DFT results

According to DFT-PBE, KCrH3 (potassium chromium hydride) (space group Pm-3m) (remark: doubtful) has a DOS near EF (about ±0.2 eV) of 0.121 states/eV per atom and a degree of spin polarisation around EF of 99.56 %.
At the DFT-PBEsol level, LuVGe4 (lutetium vanadium germanide) (space group F222) (cell parameters taken from ScVGe4) shows a DOS near EF (about ±0.2 eV) of 0.413 states/eV per atom.
At the DFT-PBEsol level, NiCu3 intermetallic (space group C2/m) shows a DOS near EF (about ±0.2 eV) of 0.513 states/eV per atom and an average band velocity magnitude at EF of 5.074 10⁵ m/s.
According to DFT-PBEsol, Hf2ZrCP (space group R3m) has a DOS near EF (about ±0.2 eV) of 0.774 states/eV per atom.
According to WC, hcp ruthenium (8 GPa) has a DOS near EF (about ±0.2 eV) of 0.756 states/eV per atom and an average band velocity magnitude at EF of 7.110 10⁵ m/s.
At the GFN1-xTB (tight binding) level, CSi7 (space group Pm) (-1.5% uniaxial strain along [100]) shows a DOS near EF (about ±0.2 eV) of 0.038 states/eV per atom, an elastic strain energy of 2.442 meV/atom and a uniaxial stress (tension positive) of -2.774 GPa.
At the DFT-PBE level, FePtNi6 intermetallic (space group Fm-3m) (ε_biax = -1% in the (111) plane) shows a DOS near EF (about ±0.2 eV) of 1.170 states/eV per atom, a degree of spin polarisation around EF of -69.76 %, a largest on-site spin moment of 3.063 μB, an elastic strain energy of 3.144 meV/atom and an average of the two in-plane principal stresses (tension taken as positive) of -4.424 GPa.
According to DFT-PBE, PbHgSTe (space group P3m1) (cell parameters taken from CdHgSTe) has a DOS near EF (about ±0.2 eV) of 0.181 states/eV per atom and an average band velocity magnitude at EF of 2.832 10⁵ m/s.